Computed values

Calculations on the (11-20) face of In2 N1 P1 [P3m1] (5.7 Å thick film) with PET-MAD-S 1.6 (machine-learned potential) yield a surface energy of 0.69 J/m2.
Calculations on the (11-20) surface of Na3LiS4 [P-6m2] (10.8 Å film) with DFT (PBEsol) yield a surface energy of 0.37 J/m2.
With SevenNet-0 (machine-learned potential), we obtain for the (001) face of lacunar spinel Mo4GaS8 [F-43m] (4.8 Å thick film) a surface energy of 0.31 J/m2.
With DFT (PBE), we obtain for the (100) face of Ge1 Ni2 Si1 [Pmn2_1] (8.4 Å thick film) (remark: doubtful: it includes the strain energy of another functional's geometry) a surface energy of 1.62 J/m2.
Calculations on the (0001) face of Hg3 Li1 [P6_3/mmc] (7.1 Å thick film) with optB86b-vdW (remark: doubtful: it includes the strain energy of another functional's geometry) yield a surface energy of 0.49 J/m2.
In experiments on the (0001) surface of Zn (P63/mmc), the surface energy is 0.575 J/m² (hcp, single crystal, (0001) face, cleavage). With PET-OMat-S (machine-learned potential), we obtain for the (0001) face of hcp zinc metal (7.2 Å thick film) a surface energy of 0.41 J/m2.
With PET-OMat-S (machine-learned potential), we obtain for the (110) face of Co1 Ti1 [Pm-3m] (12.5 Å thick film) a surface energy of 1.71 J/m2.
Calculations on the (100) surface of NiAgCu2 [I-4m2] (7.4 Å film) with DFT-LDA (remark: doubtful: it includes the strain energy of another functional's geometry) yield a surface energy of 1.89 J/m2.